1. α-cristobalite SiO2(101) with 4.9 Cl per nm², reaction Cl* + Hf(MeCp)2Me(OMe) → OMe* + Hf(MeCp)2MeCl (Hf(MeCp)2Me(OMe) = methoxo(methyl)bis(methylcyclopentadienyl)hafnium), 1.63 nm² cell: r²SCAN+rVV10 (remark: not checked against measurements) reaction energy (from the separated reactants to the adsorbed products) -1.17 eV, reaction energy (from the separated reactants to the separated products) -0.75 eV, desorption energy of the gaseous product 0.42 eV
2. amorphous HfO<sub>2</sub> with 6.7 OH/nm², reaction O-H* + HfCpCl3 → O-Hf(C5H5)Cl2* + HCl (HfCpCl3 = trichloro(cyclopentadienyl)hafnium) at a full inhibitor layer of butanethiol (bound by BuSH + OH* → C4H9S* + H2O; 3.3 per nm²), less one molecule per cell,, 1.19 nm² cell, gas at 10 Pa: transition-state theory on rev-vdW-DF2//r²SCAN+rVV10 (remark: not checked against measurements; one patch of a glass that a learned potential made; with estimated vibrations) log10 of the net rate per site in s⁻¹, ignoring competing reactions (150 °C) 3.6, log10 of the net rate per site in s⁻¹, ignoring competing reactions (250 °C) 3.6, log10 of the net rate per site in s⁻¹, ignoring competing reactions (350 °C) 2.9